Simulation summary

rev-vdW-DF2 predicts that the surface reaction CH3C(CH2)CHC(CH2)(CH3)O_ads → CH3C(CH)CH2_ads + CH3C(CH2)O_ads over Ru(10-15) has a C–C distance at the transition state (breaking bond) of 1.96 Å, a magnitude of the TS imaginary frequency with the slab atoms held fixed of 378 cm⁻¹, a net charge on the adsorbate at the saddle point (Bader partitioning) of -0.98 e and a zero-point vibrational energy correction to the forward reaction barrier of -0.05 eV.